DFT (PBEsol) predicts that PbGeSSe (space group Pmc21, orthorhombic) (biaxial ε_∥ = -1%, (010) plane) has a volume per atom of 23.3 Å³/atom. PET-OMat-S+D3(BJ) (machine-learned potential) gives Zn4SSe2Te (space group Pm) a volume per atom of 23.1 Å³/atom. MACE-MPA-0 (machine-learned potential) predicts that Ga2Te5 (space group I4/m) has a volume per atom of 32.8 Å³/atom. PET-OMat-S (machine-learned potential) gives ThCu2Si2 (space group I4/mmm, tetragonal) a volume per atom of 16.7 Å³/atom.